First-principles data

crystal, symmetry, system, functional, calculated band gap Eg [eV]
In₂AlN₃, P3m1, -, GLLB-SC, 1.13
Hf₃Zr₂S₆Se₄, P3m1, under 0.5 GPa pressure, HISS, 1.17